Calculated properties

With MACE-MPA-0 (machine-learned potential), we obtain for In2AlAs3 (space group I-4m2) a volume of 27.4 Å3/atom.